DFT results

- orthorhombic La-123: r2SCAN meta-GGA modulus of elasticity in shear 62 GPa, Young's modulus E 160 GPa
- AlHf₃S₆ (I4₁/amd): r2SCAN+rVV10 middle principal plasma frequency normalised by the highest 1, solar absorptance of a flat surface 68 %, visible light transmittance of a film 10 nm thick 69 %, plasmonic quality factor −ε1/ε2 at 633 nm 0.00, reflectance (633 nm) 28 %, reflectance difference between polarizations at 633 nm 6 points
- AgBSe₂ (I-42d): r2SCAN+rVV10 heat of formation -0.13 eV atom⁻¹
- Ag₂BeSiTe₄ (I-4), (110) surface: r2SCAN meta-GGA specific surface energy 0.42 J/m2